DFT results

wurtzite AlN, K_Al center, charge +1, spin 3/2, about C3v symmetry, nucleus: N with 3 Al at 1.82 to 1.83 Å and 1 K at 2.39 Å, 3.78 Å from the atom with the most spin / r2SCAN on HSE06 geometries (remark: a state with opposed spins is lower; the ground state is unsure) / CQ(¹⁴N) -0.12 MHz / Voronoi spin population of the atom 0.101 electrons